When the etch step (*Ge)2(*GeH)Ge(OH) + HCl(g) → (*Ge)(*GeH)GeCl(OH) + *GeH (HCl breaking the Ge-Ge back bond) on Ge(100)-(2×1), with one OH and one H on each dimer, and every OH on the same side of the row (at the Ge that starts bonded to O at 1.80, Ge at 2.44, Ge at 2.45 and Ge at 2.52 Å, whose 2.45 Å bond breaks, 1.28 nm² cell) is calculated with HSE06-D3(BJ)//r2SCAN+rVV10 (remark: r2SCAN+rVV10 missed its lab check on barriers; a higher saddle may lie on the way; a lower path may exist; a proton is already shared or passed in the adsorbed state; the saddle covers only a later part of the step), the activation barrier (from the adsorbed state) is 2.36 eV.
We ran transition-state theory on HSE06-D3(BJ)//r2SCAN+rVV10 on the etch step (*O)2SiF2 + HF(g) → (*O)SiF3 + *OH (HF breaking the Si-O back bond) on OH-terminated a-SiO2, 4.1 OH/nm² (initial first coordination shell of one Si: F at 1.58, 1.58 Å and O at 1.59, 1.61 Å, in-plane cell area 1.45 nm²) (remark: r2SCAN+rVV10 missed its lab check on barriers; one patch of a glass that a learned potential made; one site of one small amorphous model; the surface is metastable, as it has a lower form) and found that its log10 of the rate constant of crossing the barrier in s⁻¹ (from the adsorbed state, 25 °C) is -5.7, its log10 of the rate constant of crossing the barrier in s⁻¹ (from the adsorbed state, 250 °C) is 2.0 and its log10 of the rate constant of crossing the barrier in s⁻¹ (from the adsorbed state, 600 °C) is 6.1.
When an ordered monolayer of the phosphonic acid C12H24F3O3P (R-PO(OH)2 → RPO3H* + ½ H2, R = 12,12,12-trifluorododecyl) on bare Ni(111) is calculated with r2SCAN+rVV10 on rev-vdW-DF2 geometries (remark: not checked against measurements; a small difference, which magnifies errors), the reaction energy per added molecule (on going from 3.21 to 3.85 per nm², negative if favourable) is -2.7 eV and the reaction energy per added molecule (on going from 3.85 to 4.81 per nm², negative if favourable) is -2.5 eV.
When an O atom (bonded to 1 In and 3 Zn; 3.66 Å from the defect) at an O vacancy (charge +2; the missing O was bonded to 2 In and 2 Zn; nearest metals Zn at 2.2 Å, In at 2.5 Å, Zn at 2.6 Å, In at 2.6 Å and Zn at 3.3 Å) in amorphous oxide of In and Zn in the atomic ratio 1:2 is calculated with HSE06 on r2SCAN geometries (remark: such values missed their lab check; a learned potential made the glass), the quadrupole coupling C_Q of ¹⁷O is 2.09 MHz.